Computed values

Calculations on LiTh2AlSi2 in P-6m2 with r2SCAN yield a ΔE_f of -0.6 eV/atom.